Computed values

[r2SCAN+rVV10] adsorbate-free W (110) facet, C atom (bonded to O and 2 C, and to W of the surface) of intact adsorbed acetylacetone (enol), θ = 0.88 nm⁻²: d(C–O) = 1.39 Å, shortest C-C bond distance = 1.44 Å, longest C–C bond length = 1.50 Å, C(adsorbate)-W(surface) bond distance = 2.42 Å, height above the topmost non-hydrogen atom of the adsorbate-free surface = 2.1 Å
[r2SCAN+rVV10] hydroxylated monoclinic HfO2(-111), with 2.3 terminal OH and 2.3 bridging OH per nm², C atom (bonded to O and Co) of intact adsorbed CoCp(CO)2, coverage 0.76 per nm² (remark: a bond of the surface opens): d(C–O) = 1.18 Å, d(C–Co) = 1.67 Å, height above the topmost non-hydrogen atom of the adsorbate-free surface = 0.9 Å
[r2SCAN+rVV10] amorphous SiO2 with a surface OH density of 4.1 nm⁻², C atom (in a molecule with no bond to the surface; bonded to O and Co; one of 6 alike) of intact adsorbed dicobalt hexacarbonyl tert-butylacetylene, θ = 0.69 nm⁻² (remark: one small patch, and a learned potential made the glass; the surface is metastable, as it has a lower form): d(C–O) = 1.14 Å, d(C–Co) = 1.78 Å, height above the topmost non-hydrogen atom of the adsorbate-free surface = 3.2 Å